Mg7Ag (#229) / PBE / net moment 0.0 μB per atom